Formula  Space group  Case  Functional  Remark  Activation energy for Ru-vacancy-mediated diffusion at equilibrium under Ru-rich conditions, referenced to the most stable site [eV]  Activation energy for Al-vacancy-mediated diffusion at equilibrium under Ru-rich conditions, referenced to the most stable site [eV]  Activation energy for Ru-vacancy-mediated diffusion at equilibrium under Al-rich conditions, referenced to the most stable site [eV]  Activation energy for Al-vacancy-mediated diffusion at equilibrium under Al-rich conditions, referenced to the most stable site [eV]
Ru2Al3  No. 139  Ta solute, Δμi ≤ 0 and vacancy E_f ≥ 0 as the only bounds on the rich limits, no limits from other compounds  RPBE on r2SCAN geometries  the same calculation in r2SCAN missed its lab check; this route is in doubt  8.19  3.05  3.70  4.18
ruthenium monoaluminide  No. 221  In solute, Δμi ≤ 0 and vacancy E_f ≥ 0 as the only bounds on the rich limits, no limits from other compounds  RPBE on r2SCAN geometries  the same calculation in r2SCAN missed its lab check; this route is in doubt  4.04  5.00  2.38  8.41